Calculated properties

| Compound | Space group | Method | Remark | Total magnetic moment per atom [Bohr magnetons per atom] |
|---|---|---|---|---|
| Bi6 Na1 Zn1 | Amm2, orthorhombic | r²SCAN | - | 0.00 |
| Cr2 Ir3 Ti1 | Pmma, orthorhombic | r²SCAN | - | 0.00 |
| CoPtGa2O6 | I41/acd | r²SCAN+U | the magnetic order is undecided | 0.15 |
| Mn2SiO6 | P42/mnm | HSE06 | - | 0.00 |
| Zr3Co | Cmcm | PBEsol | - | 0.00 |
| V3Fe5Zn2 | P4/mmm | r²SCAN | the magnetic order is undecided | 0.67 |
| Ba3NbAs3O | Pnma | r²SCAN | - | 0.00 |
| Cu1 Ge1 In2 O6 | Pnma, orthorhombic | r²SCAN+rVV10 | - | 0.00 |
| Bi1 W1 | P6₃/m, hexagonal | r²SCAN+rVV10 | - | 0.00 |
| MgB4O7 | P6122 | r²SCAN+rVV10 | - | 0.00 |
| In2 Mo1 Ru1 Se6 | P2₁/c, monoclinic | r²SCAN+rVV10 | - | 0.00 |
| Na3AlSiO4(CO3) | P21/m | HSE06 | - | 0.00 |